First-principles data

Compound, System, Functional, Remark, net unpaired spin on all hafnium atoms combined [electrons], net unpaired spin on all oxygen atoms combined [electrons]
monoclinic HfO2, "point defect V(Hf), q = -3, S = 1/2, approximately C1 symmetry", r²SCAN on HSE06 geometries, this charge is never the stable one, -0.02, 1.02